First-principles data

r2SCAN+rVV10 predicts that B3-type BeO with Zn at 4.17% cation-site occupancy (zero stress, one Be₄₆Zn₂O₄₈ special quasirandom structure (SQS)) has a mean net Bader charge of Be of 1.75 e, a mean net Bader charge of Zn of 1.28 e and a mean net Bader charge of O of -1.74 e.